- Si dangling bond backed by two C and one N near the nitrided SiO2/4H-SiC(11-20) interface, 0.6 Å into the 4H-SiC from interface 1, total charge +1, reaction: Si-H + H on an anion → bare Si + H2: HISS (remark: one path at one site in one model; the same calculation in HSE06 missed its lab check) energy of the initial state relative to the neutral dangling bond alone, H2 in the gas and a hole at the valence edge of 4H-SiC -3.66 eV, energy of the transition state relative to the neutral dangling bond alone, H2 in the gas and a hole at the valence edge of 4H-SiC -1.35 eV, energy of the final state relative to the neutral dangling bond alone, H2 in the gas and a hole at the valence edge of 4H-SiC -1.84 eV